Compound	System	Functional	Remark	Lowest segregation energy, referenced to a substitutional site in bulk Rh (negative values favour segregation) [eV]
Al solute atom at the Σ3 (112) symmetric tilt grain boundary about [11̄0] in fcc Rh	1 solute atom per 0.71 nm²	GGA-PBEsol	the same calculation in r2SCAN missed its lab check	-0.12